DFT results

orthorhombic InS, H interstitial (H_i); the study of a defect (r²SCAN+rVV10, against HSE06's band edges); defect formation energy for a midgap Fermi level, minimized over the allowed atomic chemical potentials: 1.32 eV
NaIrSe2 (R-3m), interstitial H; the study of a defect (r²SCAN, against HSE06's band edges); defect formation energy for a midgap Fermi level, minimized over the allowed atomic chemical potentials: 1.94 eV; formation energy of H_i⁺ at the VBM: 1.07 eV
YNaO2 (No. 166), Na monovacancy (V_Na); the study of a defect (r²SCAN, against HSE06's band edges, with one trapped carrier's self-interaction removed); defect formation energy for a midgap Fermi level, minimized over the allowed atomic chemical potentials: 0.55 eV
TlYSe2 (R-3m), interstitial H; the study of a defect (r²SCAN+rVV10, against HSE06's band edges); defect formation energy for a midgap Fermi level, minimized over the allowed atomic chemical potentials: 1.43 eV
Ir2MgSe4 (No. 227), H interstitial (H_i); the study of a defect (r²SCAN, against HSE06's band edges); defect formation energy for a midgap Fermi level, minimized over the allowed atomic chemical potentials: 1.90 eV
Cu2AgCsS2 (No. 12), H interstitial (H_i); the study of a defect (r²SCAN+rVV10, against HSE06's band edges); defect formation energy for a midgap Fermi level, minimized over the allowed atomic chemical potentials: 1.67 eV; formation energy of H_i⁺ at the VBM: 0.95 eV
Sr8PN3I4 (R-3m), Te on I's site; the study of a defect (r²SCAN, against HSE06's band edges, with one trapped carrier's self-interaction removed); defect formation energy for a midgap Fermi level, minimized over the allowed atomic chemical potentials: 0.78 eV; peak emission energy E_em of the defect: 1.46 eV; classical capture barrier: 1.06 eV
SmCsS2 (No. 166), H interstitial (H_i); the study of a defect (r²SCAN+rVV10, against HSE06's band edges); defect formation energy for a midgap Fermi level, minimized over the allowed atomic chemical potentials: 1.32 eV
CuAcS2 (No. 14), H interstitial (H_i); the study of a defect (r²SCAN, against HSE06's band edges); defect formation energy for a midgap Fermi level, minimized over the allowed atomic chemical potentials: 0.97 eV; formation energy of H_i⁺ at the VBM relative to H2 gas: 0.28 eV
tetragonal TaO5P, H interstitial (H_i); the study of a defect (r²SCAN, against HSE06's band edges, with one trapped carrier's self-interaction removed); defect formation energy for a midgap Fermi level, minimized over the allowed atomic chemical potentials: 0.28 eV
VSbO5 (No. 15), H interstitial (H_i); the study of a defect (r²SCAN+rVV10, against HSE06's band edges, with one trapped carrier's self-interaction removed); defect formation energy for a midgap Fermi level, minimized over the allowed atomic chemical potentials: -0.78 eV
AlInS3 (No. 9), P atom occupying a S lattice site (P_S); the study of a defect (r²SCAN, against HSE06's band edges); defect formation energy for a midgap Fermi level, minimized over the allowed atomic chemical potentials: 0.97 eV; peak emission energy E_em of the defect: 1.29 eV; classical capture barrier: 0.68 eV
Cs2SiS3 (No. 12), P atom occupying a S lattice site (P_S); the study of a defect (r²SCAN+rVV10, against HSE06's band edges); defect formation energy for a midgap Fermi level, minimized over the allowed atomic chemical potentials: 0.62 eV
K3SbSe4 (No. 161), H interstitial (H_i); the study of a defect (r²SCAN+rVV10, against HSE06's band edges); defect formation energy for a midgap Fermi level, minimized over the allowed atomic chemical potentials: 1.43 eV
HP-Bi2O3, H interstitial (H_i); the study of a defect (r²SCAN, against HSE06's band edges); defect formation energy for a midgap Fermi level, minimized over the allowed atomic chemical potentials: -0.22 eV
SrSbS3 (No. 9), H interstitial (H_i); the study of a defect (r²SCAN+rVV10, against HSE06's band edges); defect formation energy for a midgap Fermi level, minimized over the allowed atomic chemical potentials: 1.17 eV
MgAcI5 (No. 10), Te atom occupying an I lattice site (Te_I); the study of a defect (r²SCAN+rVV10, against HSE06's band edges, with one trapped carrier's self-interaction removed); defect formation energy for a midgap Fermi level, minimized over the allowed atomic chemical potentials: -0.26 eV
PdP2H2 (P21/c), interstitial H; the study of a defect (r²SCAN+rVV10, against HSE06's band edges); defect formation energy for a midgap Fermi level, minimized over the allowed atomic chemical potentials: 1.40 eV
AlScBa2Po5 (No. 36), H interstitial (H_i); the study of a defect (r²SCAN, against HSE06's band edges); defect formation energy for a midgap Fermi level, minimized over the allowed atomic chemical potentials: 1.59 eV
Al2ZnO4 spinel, Si atom occupying an Al lattice site (Si_Al); the study of a defect (r²SCAN, against HSE06's band edges); defect formation energy for a midgap Fermi level, minimized over the allowed atomic chemical potentials: 0.18 eV
RbBa3(N3)Te3 (P2/m), interstitial H; the study of a defect (r²SCAN, against HSE06's band edges); defect formation energy for a midgap Fermi level, minimized over the allowed atomic chemical potentials: 1.75 eV; formation energy of H_i⁺ at the VBM: 0.73 eV
RbIF4 (No. 140), H interstitial (H_i); the study of a defect (r²SCAN+rVV10, against HSE06's band edges); defect formation energy for a midgap Fermi level, minimized over the allowed atomic chemical potentials: 2.04 eV; formation energy of H_i⁺ at the VBM relative to H2 gas: -1.20 eV
AgSbP14 (No. 62), H interstitial (H_i); the study of a defect (r²SCAN, against HSE06's band edges); defect formation energy for a midgap Fermi level, minimized over the allowed atomic chemical potentials: 1.14 eV; formation energy of H_i⁺ at the VBM: 0.22 eV
spinel Sc2CdSe4, H interstitial (H_i); the study of a defect (r²SCAN+rVV10, against HSE06's band edges); defect formation energy for a midgap Fermi level, minimized over the allowed atomic chemical potentials: 1.43 eV